Simulation summary

| Formula | Symmetry | System | experiment | Method | Remark | Result |
|---|---|---|---|---|---|---|
| trigonal CuPd6AuSn4 | P-3m1 | silver-for-gold substitution, 1 out of 4 | - | r2SCAN+SOC | doubtful: it includes the strain energy of another functional's geometry | energy of substitution -0.08 eV |
| orthorhombic In7AlP8 | Fmm2 | - | - | DFT-PBEsol | - | incompressibility 69 GPa |
| tetragonal CeTiGe | I4/mmm | - | - | HISS | - | density of states N(E) averaged over approximately EF ± 0.2 eV 0.321 states/eV per atom; spin polarization near the Fermi level 56.47 %; largest on-site spin moment 1.226 μ_B |
| tetragonal ScPd5Al4 | P4/mmm | - | - | DFT-PBEsol | - | density of states N(E) averaged over approximately EF ± 0.4 eV 0.448 states/eV per atom |
| triclinic La6Sb2AsTe3 | P-1 | neutral tellurium-on-antimony antisite, supercell of 36 atoms | - | DFT-PBEsol | - | density of states N(E) averaged over approximately EF ± 0.4 eV 0.486 states/eV per atom |
| Ca2Cu3ZnGa4 | P-4m2 | neutral Ga vacancy (site 1 of 3), 30-atom cell, from the pure elements | - | BEEF-vdW | doubtful: it includes the strain energy of another functional's geometry | formation energy E_f 1.03 eV |
| CoNiTe4 | C2/m | (010) surface, 3.8 Å film | - | DFT-r2SCAN | - | work function φ 4.45 eV |
| Co6PdNi | P3m1 | - | - | DFT-HSE06 | doubtful: the run may have ended in a false, metastable or unconverged electronic or spin state | density of states N(E) averaged over approximately EF ± 0.2 eV 0.326 states/eV per atom; spin polarization near the Fermi level -36.29 %; largest on-site spin moment 2.157 μ_B |
| rhombohedral Pd2Te3 | R-3m | neutral missing palladium atom, supercell of 35 atoms | - | r2SCAN+SOC | - | density of states N(E) averaged over approximately EF ± 0.4 eV 0.530 states/eV per atom |
| trigonal Cu4Zn3Al2 (10-10) surface | P-3m1 | film 3.6 angstroms in thickness | - | r2SCAN+rVV10 | - | work function φ 4.06 eV |
| hexagonal SiSn (11-20) surface | P63mc | 4.2 Å thick hydrogen-passivated film | - | DFT-HSE06 | - | theoretical energy band gap 3.40 eV |
| In3Al6BC2 | C2/m | - | - | DFT-PBEsol | doubtful: the cell and its end members may not have kept one structure | mixing energy relative to InAl2C and InAl2B in the R-3m structure 5.494 meV/atom |
| monoclinic Hf3CoSi3 | C2/m | - | - | DFT (LDA) | doubtful: the average over energy may be far from the value at the Fermi level itself, and can even change the other way | density of states N(E) averaged over approximately EF ± 0.4 eV 0.511 states/eV per atom |
| karrooite (MgTi2O5) | - | - | band gap 3.6 eV (298 K) | M08-HX | - | theoretical largest eigenvalue gap in the neighborhood of the Fermi level 8.008 eV; theoretical occupied-unoccupied gap 8.008 eV |
| Ti3Cu | Pm-3m | Ta substituting for Ti, 1 in 24 | - | DFT-r2SCAN | - | a 3.966 Å; average bond length at the dopant site (12 nearest neighbors) 2.811 Å; change in average atomic volume 0.218 % |
| tetragonal La6AlBi | P4/mmm | neutral missing lanthanum atom (next to 2 Al, 2 Bi and 8 La), 32-atom cell, μi = μi(pure element) | - | PET-OMat-S (machine-learned potential) | - | formation energy E_f 0.77 eV |